{"formula": "(101)-oriented α-cristobalite SiO2 with a single-silanol surface concentration of 4.9 × 10¹⁴ cm⁻²", "case": "surface O atom (bonded to H and Si, and to Si of the adsorbate; donating an H bond to O; 0.3 Å below the adsorbate-free surface's top heavy atom) beside intact adsorbed SiH2, areal coverage of 0.61 per square nanometer", "xc": "r2SCAN ΔSCF on r2SCAN+rVV10 geometries", "remark": "its lab check passed, but had no case like this; at best metastable, as a reacted form is lower", "core-level O 1s binding energy (from the vacuum level of the adsorbate-free surface, calibrated to one measured line) [eV]": 539.81, "core-level O 1s binding-energy shift (relative to the substrate's own line) [eV]": 1.84, "initial-state part of the O 1s shift (relative to the substrate's own line) [eV]": 1.76, "final-state (screening) part of the O 1s shift (relative to the substrate's own line) [eV]": 0.08}
{"formula": "hydroxylated monoclinic HfO2(-111) surface (2.3 terminal OH/nm², 2.3 bridging OH/nm²)", "case": "surface O atom (bonded to H, and to C of the adsorbate; 2.1 Å above the adsorbate-free surface's top heavy atom) beside reacted CO2 (turned into CHO3 (with OH from the slab, on Hf)), areal coverage of 0.76 per square nanometer", "xc": "HSE06 ΔSCF on r2SCAN+rVV10 geometries", "remark": "its lab check passed, but had no case like this; other products may be lower", "core-level O 1s binding energy (from the vacuum level of the adsorbate-free surface, calibrated to one measured line) [eV]": 539.45, "core-level O 1s binding-energy shift (relative to the substrate's own line) [eV]": 4.26}